Computed values

Formula  Space group  System  Method  Remark  Result
Pt1 S2  R-3m  nanosheet, 1 monolayer  HSEsol  -  electron effective mass 0.35 m_e
Ag1 Cu1 Ir1 Mg3 Y3  P3  -  r2SCAN  -  density of states within about 0.4 eV of the Fermi energy 0.725 states/eV per atom
Ag2 Sr1 Te2  I4/mmm  -  HLE17  -  electron effective mass 0.15 m_e
Ge1 Ir2 Mg4 Si1  P-6m2  -  HSE06  -  density of states within about 0.4 eV of the Fermi energy 0.203 states/eV per atom
Ba3SSe2  C2/c  As substituting for S, 1 in 6  HSE06  doubtful: two programs disagree under PBEsol  largest local magnetic moment (spin contribution) 0.674 μB
Ag6 Sb1 Sn1  P4/mmm  lead dopant on a tin site, on 1 of 4 sublattice sites  MACE-MPA-0 (machine-learned potential)  -  ΔE_sub 0.33 eV
Pd14AuBi  P4/mmm  neutral H interstitial, 32-atom cell  TASK  -  density of states within about 0.4 eV of the Fermi energy 1.191 states/eV per atom
BaAgGa3  I4mm  neutral Ga-on-Ag antisite, 25-atom cell, from the pure elements  PBEsol  -  E_f -0.43 eV
Cd1 Pb2 Se4 Sn1  P2/m  -  PBEsol  -  computed gap between the highest occupied and lowest unoccupied levels 0.000 eV
Cd2 Ge1 P4 Sn1  I-4  (100) surface, 14.5 Å slab  PBEsol  -  electron affinity χ 4.11 eV
TiCr2  Fd-3m  Ru substituting for Cr, 1 in 16  LDA  -  density of states within about 0.4 eV of the Fermi energy 0.716 states/eV per atom
Al2 Y3 Zn9  C2/m  lead dopant on an aluminum site, on 1 of 4 sublattice sites  HSE06  doubtful: it includes the strain energy of another functional's geometry  ΔE_sub 0.55 eV